* amorphous SiO2 with 4.1 OH per nm², tricarbonyl(trimethylenemethane)ruthenium adsorbed on a full inhibitor layer of phenylphosphonic acid (bound by PhPO3H2 + OH* → PC6H6O3* + H2O; 3.4 per nm²), 1.45 nm² cell: rev-vdW-DF2//r2SCAN+rVV10 (remark: not checked against measurements; one patch of a glass that a learned potential made; the slab has a lower form) molecular adsorption energy (negative if bound) -0.50 eV
* aminated monoclinic HfO2(001) surface with 3.8 NH2 and 3.8 OH groups per nm² (all in bridging sites), reaction MoOCl4 → MoOCl3* + Cl*, 1.06 nm² cell: optB88-vdW//r2SCAN+rVV10 (remark: not checked against measurements; the slab has a lower form) energy of the adsorbed products relative to the separated reactants -1.49 eV
* bare Ir(111), MoO2Cl2 adsorbed on a full inhibitor layer of butanethiol (bound by BuSH → C4H9S* + ½ H2; 5.7 per nm²), 1.59 nm² cell, gas at 10 Pa: transition-state theory on r2SCAN+rVV10 (remark: not checked against measurements; with estimated vibrations) log10 of the equilibrium fractional coverage by the intact molecule at 400 °C, ignoring reactions -8.6
* bare Cu(111), (1-ethyl-1,4-cyclohexadiene)(ethylbenzene)ruthenium adsorbed on a full inhibitor layer of acetylacetone (enol) (bound by Hacac → C5H7O2* + ½ H2; 2.7 per nm²), 1.48 nm² cell, gas at 10 Pa: transition-state theory on optB88-vdW//r2SCAN+rVV10 (remark: not checked against measurements; with estimated vibrations) log10 of the equilibrium fractional coverage by the intact molecule at 250 °C, ignoring reactions -6.8
* clean Mo(110) surface, reaction ZnEt2 → ZnEt* + Et* (ZnEt2 = diethylzinc) at a full inhibitor layer of butanethiol (bound by BuSH → C4H9S* + ½ H2; 5.9 per nm²), less one molecule per cell,, 1.54 nm² cell, gas at 10 Pa: transition-state theory on optB88-vdW//r2SCAN+rVV10 (remark: not checked against measurements; from a constrained structure, not a true saddle; the product can fall back, so it assumes a further step that takes 1 s; the top may be a constrained point on the way into the layer; with estimated vibrations) lg(r_net / s⁻¹) per site, competing pathways excluded, T = 150 °C -0.8, lg(r_net / s⁻¹) per site, competing pathways excluded, T = 250 °C -2.3, lg(r_net / s⁻¹) per site, competing pathways excluded, T = 350 °C -4.1
* pristine NiSi(010) in the Pnma setting, where b is the smallest lattice parameter, reaction [C4H9S]* + Ru(tmm)(CO)3 → [C4H9S]Ru(tmm)(CO)2* + CO (Ru(tmm)(CO)3 = tricarbonyl(trimethylenemethane)ruthenium) at a full inhibitor layer of butanethiol (bound by BuSH → C4H9S* + H*; 4.4 per nm²), less one molecule per cell,, 1.13 nm² cell, gas at 10 Pa: transition-state theory on rev-vdW-DF2//r2SCAN+rVV10 (remark: not checked against measurements; a spectator ligand has slipped on or left its metal; from a constrained structure, not a true saddle; other bonds change too; the product can fall back, so it assumes a further step that takes 1 s; the products lie above the transition state; the reference layer relaxed to a lower form; the slab has a lower form; with estimated vibrations) lg(r_net / s⁻¹) per site, competing pathways excluded, T = 150 °C -30.9, lg(r_net / s⁻¹) per site, competing pathways excluded, T = 250 °C -27.5, lg(r_net / s⁻¹) per site, competing pathways excluded, T = 350 °C -23.2
* wurtzite CoO(0001) with 5.7 bridging OH per nm² (a model of cobalt's native oxide), carrying the product of O-H* + Mo(NtBu)2(NMe2)2 → O-Mo(NtBu)2(NMe2)* + HNMe2, reaction Mo(NtBu)2(NMe2)* + H2 → MoH(NtBu)(NHtBu)(NMe2)*, 1.40 nm² cell, gas at 10 Pa: transition-state theory on optB88-vdW//r2SCAN+rVV10 (remark: not checked against measurements; the product can fall back, so it assumes a further step that takes 1 s; the reference surface relaxed to a lower form; this method nearly closes the oxide's gap) lg(r_net / s⁻¹) per site, competing pathways excluded, T = 150 °C -11.0, lg(r_net / s⁻¹) per site, competing pathways excluded, T = 250 °C -10.8, lg(r_net / s⁻¹) per site, competing pathways excluded, T = 350 °C -10.8, lg(r_net / s⁻¹) per site, competing pathways excluded, T = 450 °C -10.8
* hydroxylated hexagonal La2O3(0001) slab with a surface OH concentration of 10.0 nm⁻², reaction O-H* + HfCp(NMe2)3 → O-Hf(NMe2)3* + CpH (HfCp(NMe2)3 = (cyclopentadienyl)tris(dimethylamido)hafnium), 1.20 nm² cell: ωB97M-V//r2SCAN+rVV10 (remark: r2SCAN+rVV10 missed its lab check on barriers; a lower path may exist; other bonds change too; the slab has a lower form; the surface has many forms, and lower ones may exist) E_TS relative to the separated reactants -0.72 eV